| formula | symmetry | case | method | cell volume per atom [A^3/atom] |
|---|---|---|---|---|
| Zr6CuIn | Pm-3 | - | hybrid DFT (HSE06) | 21.3 |
| K2PdS3 | C2/m | - | DFT (r2SCAN) | 23.5 |
| Zr2Rh6B | Fm-3m | - | hybrid DFT (HSE06) | 14.1 |
| Hf2InAl | I-4m2 | - | MACE-MPA-0 (machine-learned potential) | 20.3 |
| InAl2NP2 | Cm | - | SevenNet-0 (machine-learned potential) | 18.3 |
| Sr2SeH2 | I4/mmm | - | PET-OMAD-S (machine-learned potential) | 19.4 |
| NaCdIrH6 | F-43m | at 2.5 GPa | HISS+SOC | 8.9 |
| Cs3LaSc2S6 | Cm | - | PET-MAD-S 1.6+D3(BJ) (machine-learned potential) | 27.7 |
| TeSe2 | C2 | - | r²SCAN+D3(BJ) | 29.0 |
| Ag3Te2 | P-3m1 | - | DFT-LDA | 23.0 |
| Sr2Li2MgO2Se2 | I4/mmm | - | DFT (PBEsol) | 17.0 |
| BaGeAs2O8 | C2/m | +1% biaxial strain in the (001) plane | SevenNet-l3i5+D3(BJ) (machine-learned potential) | 14.4 |